Computed values

We ran hybrid DFT (HSE06) on N on C's site next to interstitial H in 4H-SiC (space group P63mc) (4H polytype, charge +1, spin 1/2, on the quasi-cubic site of C, about Cs symmetry, nucleus: C with 4 Si at 1.89 to 1.90 Å and 1 H at 2.06 Å, 2.06 Å from the atom with the most spin, mean of 2 alike) (remark: this charge is never the stable one) and found that its ¹³C hyperfine A-tensor eigenvalue closest to zero is 19.2 MHz, its principal ¹³C hyperfine coupling constant of intermediate magnitude is 19.3 MHz, its ¹³C hyperfine tensor eigenvalue with the largest absolute value is 37.6 MHz and its core contribution to A_iso(¹³C) is -5.58 MHz.